First-principles data

YZnF5 (C2/c); r2SCAN meta-GGA; mass density: 4.08 g cm⁻³; energy above the convex hull of competing phases: 65 meV atom⁻¹; cohesive energy of the solid: 5.04 eV/atom
monoclinic Ag₄Ge₂HgS₇ (#9); r2SCAN meta-GGA; mass density: 5.24 g cm⁻³; energy above the convex hull of competing phases: 3 meV atom⁻¹; cohesive energy of the solid: 3.18 eV/atom; vs observed: density = 5.321 g/cm³ (monoclinic, X-ray density)
Cs2K2MgIn2As4 (Pban); r2SCAN+rVV10; mass density: 4.30 g cm⁻³; energy above the convex hull of competing phases: 29 meV atom⁻¹; cohesive energy of the solid: 2.72 eV/atom
rock-salt holmium monoselenide; r2SCAN meta-GGA; mass density: 8.75 g cm⁻³; energy above the convex hull of competing phases: 8 meV atom⁻¹; D(EF): 0.46 per eV per atom
monoclinic Cd₂₃PtSe₂₄ (#12), non-spin-polarized; HSE06 hybrid DFT; mass density: 6.83 g cm⁻³
orthorhombic Al₅N₁₂Zr₁₆ (#51); r2SCAN meta-GGA; mass density: 6.35 g cm⁻³; cohesive energy of the solid: 6.59 eV/atom; D(EF): 0.343 per eV per atom
orthorhombic AgHg (#51); DFT (PBEsol); mass density: 13.71 g cm⁻³; energy above the convex hull of competing phases: 18 meV atom⁻¹; D(EF): 0.30 per eV per atom
trigonal GeLiMgSe₃ (#162); r2SCAN meta-GGA; mass density: 4.31 g cm⁻³; energy above the convex hull of competing phases: -26 meV atom⁻¹; cohesive energy of the solid: 3.48 eV/atom
MoFeSi (Cmcm); r2SCAN+rVV10; mass density: 8.10 g cm⁻³; energy above the convex hull of competing phases: -18 meV atom⁻¹; cohesive energy of the solid: 5.60 eV/atom; D(EF): 0.48 per eV per atom
rhombohedral AsCsS (#148); r2SCAN+rVV10; mass density: 3.71 g cm⁻³; energy above the convex hull of competing phases: 44 meV atom⁻¹; cohesive energy of the solid: 3.16 eV/atom
Ca10LaPd10F63 (P3); DFT (PBEsol); mass density: 3.70 g cm⁻³; energy above the convex hull of competing phases: 17 meV atom⁻¹
trigonal Ir₁₁La₄ (#164); revTPSS; mass density: 16.15 g cm⁻³; D(EF): 0.79 per eV per atom
Mg6ZrO8 (Fm-3m); r2SCAN meta-GGA; mass density: 3.84 g cm⁻³; energy above the convex hull of competing phases: 139 meV atom⁻¹; cohesive energy of the solid: 5.57 eV/atom
orthorhombic AgCsI₂ (#63); r2SCAN+rVV10; mass density: 5.03 g cm⁻³; cohesive energy of the solid: 2.74 eV/atom
chalcopyrite cadmium germanium arsenide (#122); r2SCAN+rVV10; mass density: 5.58 g cm⁻³; energy above the convex hull of competing phases: -15 meV atom⁻¹; cohesive energy of the solid: 3.01 eV/atom; vs observed: density = 5.6 g/cm³ (crystalline state)
monoclinic lithium orthoniobate (Li₃NbO₄) (#12); r2SCAN meta-GGA; mass density: 3.96 g cm⁻³; energy above the convex hull of competing phases: 8 meV atom⁻¹; cohesive energy of the solid: 5.44 eV/atom
orthorhombic Ba₂H₄Si (#44); r2SCAN+rVV10; mass density: 3.85 g cm⁻³; energy above the convex hull of competing phases: 108 meV atom⁻¹; cohesive energy of the solid: 3.12 eV/atom
monoclinic GeMgN₄SnZn (#7); r2SCAN meta-GGA; mass density: 5.56 g cm⁻³; energy above the convex hull of competing phases: 7 meV atom⁻¹; cohesive energy of the solid: 4.10 eV/atom
cubic C₂₇HfV₂₆ (#225); DFT (PBEsol); mass density: 6.35 g cm⁻³; energy above the convex hull of competing phases: 86 meV atom⁻¹; D(EF): 0.55 per eV per atom
orthorhombic Ca₅Mn₂O₈ (#71); r2SCAN+U; mass density: 3.64 g cm⁻³; energy above the convex hull of competing phases: 60 meV atom⁻¹
tetragonal Cr₁₀FeMnN₁₂ (#99); r2SCAN meta-GGA; mass density: 6.17 g cm⁻³; energy above the convex hull of competing phases: 36 meV atom⁻¹; cohesive energy of the solid: 4.92 eV/atom; D(EF): 0.12 per eV per atom
Ca3Mg3Te2O12 (Ia-3d); r2SCAN+rVV10; mass density: 4.28 g cm⁻³; energy above the convex hull of competing phases: 22 meV atom⁻¹; cohesive energy of the solid: 5.11 eV/atom
CuHgBe2AlTe5 (C222); SCAN; mass density: 5.93 g cm⁻³
monoclinic Cs₁₃Ge₁₆MgNa (#14); r2SCAN meta-GGA; mass density: 3.79 g cm⁻³; energy above the convex hull of competing phases: 3 meV atom⁻¹; cohesive energy of the solid: 2.69 eV/atom